First-principles data

| crystal | symmetry | system | functional | remark | work function [eV] |
|---|---|---|---|---|---|
| Ni2CuAl4 | R3m | (11-20) surface, 5.5 Å film | r2SCAN+rVV10 | - | 4.5 |
| (100) AuSb surface | Pnma, no. 62 | film 12.3 angstroms in thickness | DFT-r2SCAN | - | 4.4 |
| Pd2Sn | Pnma | (010) surface, 8.7 Å film | DFT-r2SCAN | - | 4.7 |
| (101̄0) GaNiRh₂Sc₄ surface | R3̄m, no. 166 | film 6.5 angstroms in thickness | DFT-HSE06 | - | 3.3 |
| (110) Pt₃Ru₄ surface | I4/mmm, no. 139 | film 9.5 angstroms in thickness | DFT (LDA) | - | 5.3 |
| Y3Zn2Ga | - | (110) film, about 8 Å thick | DFT-HSE06 | - | 3.7 |
| (101) Zn₅Sc₄Sr surface | P4/mmm, no. 123 | film 10.0 angstroms in thickness | DFT-r2SCAN | - | 3.4 |
| (100) GaZn₂Co₂ surface | P4/mbm, no. 127 | film 8.8 angstroms in thickness | HISS | doubtful | 4.1 |
| (100) Co₃Ru₂ surface | C2/m, no. 12 | film 7.2 angstroms in thickness | DFT (LDA) | - | 5.1 |
| Co₃W | - | thin (100)-oriented layer, approximately 8 Å in thickness, {0001}-oriented in the parent hexagonal frame, iridium in place of the outermost cobalt | DFT-PBEsol | - | 5.4 |
| (100) CoRh₂Fe surface | I4̄m2, no. 119 | film 7.3 angstroms in thickness | DFT-r2SCAN | doubtful | 4.5 |
| (101̄1) Co₆V₇ surface | R3̄m, no. 166 | film 4.0 angstroms in thickness | vdW-DF2 | - | 4.6 |
| (100) NiHfSi₂ surface | P4/nmm, no. 129 | film 14.6 angstroms in thickness | DFT-HSE06 | - | 4.4 |
| (001) NiHfSc surface | Pnma, no. 62 | film 7.6 angstroms in thickness | DFT-HSE06 | - | 2.9 |
| (100) Pt₄Mo surface | I4/m, no. 87 | film 15.5 angstroms in thickness | HISS | - | 5.3 |
| (112̄0) Ni₃Co₃Fe surface | R3m, no. 160 | film 3.7 angstroms in thickness | DFT-r2SCAN | - | 4.2 |
| (101̄0) ZnRh₄Sc₃ surface | R3̄m, no. 166 | film 3.8 angstroms in thickness | DFT-PBEsol | - | 3.8 |
| (001) Ag₂Te₂Se surface | C2/m, no. 12 | film 17.1 angstroms in thickness | DFT-HSE06 | - | 5.6 |
| (010) Sc₄CP₂ surface | Pbam, no. 55 | film 15.5 angstroms in thickness | DFT-r2SCAN | - | 2.8 |
| (001) In₆Au₂Pd surface | Immm, no. 71 | film 20.6 angstroms in thickness | SG4 | - | 4.2 |
| (101) ordered Ta₀.₅Nb₀.₅C surface | I4₁/amd, no. 141 | film 4.0 angstroms in thickness | optB88-vdW | - | 3.6 |
| (101) Ru₄WTa₅ surface | P4/mmm, no. 123 | film 9.4 angstroms in thickness | mBEEF | - | 4.3 |
| NbAs₂ (niobium diarsenide) | C2/m, no. 12 | (100) surface plane, film 16.3 angstroms in thickness | SCAN | - | 4.9 |
| (001) Ag₂Au₆Mn surface | C2/m, no. 12 | film 16.4 angstroms in thickness | r2SCAN+rVV10 | - | 4.3 |
| GdPtSi | - | (110) film, about 7 Å thick, with Au for the outermost Pt | HSEsol | - | 3.9 |
| (100) Mn₂CaNP surface | Cmcm, no. 63 | film 7.1 angstroms in thickness | DFT-HSE06 | - | 3.1 |
| (110) SnZrTe₄ surface | Imma, no. 74 | film 14.0 angstroms in thickness | OFR2 | - | 5.3 |
| TiSe2 | - | S substituting for Se in a sheet, 1 in 24 | BEEF-vdW | - | 5.6 |
| (112̄0) GaZn₂CuY₄ surface | R3̄m, no. 166 | film 4.9 angstroms in thickness | DFT (LDA) | - | 3.5 |
| (101̄1) Sn₄AgCo₂ surface | R3̄m, no. 166 | film 10.7 angstroms in thickness | HISS | - | 4.5 |
| (101̄1) ZnNi₄ surface | R3̄m, no. 166 | film 4.3 angstroms in thickness | DFT-PBEsol | doubtful: the cells may differ in a second way, such as a distortion that only some of them made, so their differences needn't come from the stated change | 4.9 |
| (110) SnCa₂Ba surface | Cmcm, no. 63 | film 9.5 angstroms in thickness | DFT-PBEsol | - | 3.1 |